Computed values

atomic H adsorbed on Rh(111) precovered with 1.3 acac per nm², 1.57 nm² cell, acac: acetylacetonate
functional: rev-vdW-DF2
nearest-neighbour H_ads–Rh_surf distance: 1.85 Å